First-principles data

Q: What does DFT (LDA) give for AlSb (space group F-43m) (-4.5% biaxial strain in the (001) plane)?
A: The lowest optical phonon at the zone centre (negative if imaginary) is 326.6 cm⁻¹, the mean electronic relative permittivity is 11.75 and the long-wavelength refractive index (mean over directions) is 3.428.
As measured, unstrained AlSb (F-43m) has an electronic permittivity of 10.2 (optical dielectric constant). As measured, unstrained AlSb (zincblende, F-43m) has a refractive index of 3.4 (300 K).

Task: estimate the DFT-r2SCAN result for SrAg2O2 (space group I4_1/amd).
Answer: lowest optical phonon at the zone centre (negative if imaginary) 33.18 cm⁻¹

Task: estimate the DFT-PBEsol result for a sheet of HfSTe (+1% biaxial strain in its plane).
Answer: lowest optical phonon at the zone centre (negative if imaginary) 87.84 cm⁻¹

Q: What does DFT-PBEsol give for InGaP2 (space group P3m1) (+3.6% shear deformation between [1-100] and [11-20])?
A: The lowest optical phonon at the zone centre (negative if imaginary) is 59.51 cm⁻¹.

Task: estimate the SevenNet-0 (machine-learned potential) result for ZnHgS2 (space group P-4m2) (uniaxial [100] strain of +1.5%).
Answer: lowest optical phonon at the zone centre (negative if imaginary) 51.61 cm⁻¹

Task: estimate the PET-OMAD-S+D3(BJ) (machine-learned potential) result for AgAlSSe (space group R3m) (-3% biaxial strain in the (0001) plane).
Answer: lowest optical phonon at the zone centre (negative if imaginary) 38.70 cm⁻¹

Task: estimate the DFT-PBEsol result for SnZnO2 (space group P3m1).
Answer: lowest optical phonon at the zone centre (negative if imaginary) -30.46 cm⁻¹

Task: estimate the DFT-PBEsol result for NbP (space group I41md) (+1.5% uniaxial strain along [001]).
Answer: lowest optical phonon at the zone centre (negative if imaginary) 183.1 cm⁻¹

Q: What does GFN1-xTB (tight binding) give for C (space group Fmmm)?
A: The lowest optical phonon at the zone centre (negative if imaginary) is 763.9 cm⁻¹.

Task: estimate the PET-OMat-S (machine-learned potential) result for Ni3WO6 (space group R3).
Answer: lowest optical phonon at the zone centre (negative if imaginary) 141.5 cm⁻¹

Q: What does DFT-PBE give for a two-dimensional structure of TaAsCl (uniaxial ε = +0.8% along the shortest lattice translation) (remark: doubtful: the cells may differ in a second way, such as a distortion that only some of them made, so their differences needn't come from the stated change)?
A: The lowest optical phonon at the zone centre (negative if imaginary) is 90.78 cm⁻¹.

Q: What does DFT (LDA) give for In2Cu (space group Fm-3m)?
A: The lowest optical phonon at the zone centre (negative if imaginary) is 127.6 cm⁻¹.

Task: estimate the MEAM (force field) result for MnFeNi6 (space group P4/mmm).
Answer: lowest optical phonon at the zone centre (negative if imaginary) 78.08 cm⁻¹

Task: estimate the PBE+D3(BJ) result for AsF5 (space group I4/m) (at 1.5 GPa).
Answer: lowest optical phonon at the zone centre (negative if imaginary) -95.66 cm⁻¹, mean electronic relative permittivity 2.281, long-wavelength refractive index (mean over directions) 1.510 and birefringence (extraordinary less ordinary index) 0.087

Q: What does DFT-PBE give for AuPdSn2 (space group P-31m)?
A: The lowest optical phonon at the zone centre (negative if imaginary) is 26.12 cm⁻¹.

Q: What does MACE-MPA-0 (machine-learned potential) give for CsCa4AsO3 (space group P-6m2)?
A: The lowest optical phonon at the zone centre (negative if imaginary) is -30.18 cm⁻¹.

Q: What does MACE-MPA-0 (machine-learned potential) give for In2Al2P3Bi (space group Pm)?
A: The lowest optical phonon at the zone centre (negative if imaginary) is 33.65 cm⁻¹.

Q: What does DFT (LDA) give for Tl2IBr (space group P4/mmm)?
A: The lowest optical phonon at the zone centre (negative if imaginary) is 10.03 cm⁻¹.

Task: estimate the DFT-PBE result for WC-type NbN (uniaxial [1-100] strain of +2%).
Answer: lowest optical phonon at the zone centre (negative if imaginary) 499.7 cm⁻¹

Q: What does DFT-PBE give for MgLiSn (space group F-43m)?
A: The lowest optical phonon at the zone centre (negative if imaginary) is 147.3 cm⁻¹.

Q: What does DFT-PBE give for ZnGeCl6 (space group R-3) (with the lattice vectors of ZnSnCl6)?
A: The lowest optical phonon at the zone centre (negative if imaginary) is -50.85 cm⁻¹, the mean electronic relative permittivity is 4.726 and the long-wavelength refractive index (mean over directions) is 2.174.

Q: What does DFT-PBE give for CdSc2O4 (space group Fd-3m)?
A: The lowest optical phonon at the zone centre (negative if imaginary) is 120.7 cm⁻¹, the mean electronic relative permittivity is 4.589, the long-wavelength refractive index (mean over directions) is 2.142 and the birefringence (extraordinary less ordinary index) is 0.000.

Task: estimate the DFT-PBEsol result for TaSbO5 (space group P2/m).
Answer: lowest optical phonon at the zone centre (negative if imaginary) -147.6 cm⁻¹ and mean electronic relative permittivity 5.423

Q: What does DFT (LDA) give for fluorite-type CoSi2 (at a pressure of 15 GPa)?
A: The lowest optical phonon at the zone centre (negative if imaginary) is 387.4 cm⁻¹.